crystal	space group	system	theory	remark	result
ordered Ga₀.₅Al₀.₅P	R3m, No. 160	-	PET-OMAD-S (machine-learned potential)	-	E_form -0.30 eV/atom
Y2InGaO6	P-6m2	+1% uniaxial strain along [1-100]	WC	-	hole conductivity effective mass (directional harmonic mean) 1.125 m₀
Ni₇Ru	Fm-3m, No. 225	-	revPBE	doubtful	DOS near EF (about ±0.2 eV) 1.744 states/eV per atom
In₂GaP₂Sb	P3m1, No. 156	-	GGA-PBEsol	-	V/N 26.4 Å³/atom
ScGaO₃	R32, No. 155	at the lattice parameters of InGaO₃	GGA-PBE	-	average nearest-neighbor distance ⟨dNN⟩ 2.057 Å; avg. NN distance at the Sc site (6 neighbors) 2.171 Å
SnSi₂	I-4m2, No. 119	-	GGA-PBEsol	-	compression modulus 70 GPa
pilsenite (Bi₄Te₃)	-	+3% biaxial strain parallel to (0001)	SevenNet-0+D3(BJ) (machine-learned potential)	-	E(ε) − E(0) 4.951 meV/atom; direction-averaged in-plane stress σip (positive for tension) 0.898 GPa
K2WAgBr6	Fm-3m	at 2 GPa	GGA-PBE	-	DOS near EF (about ±0.2 eV) 1.117 states/eV per atom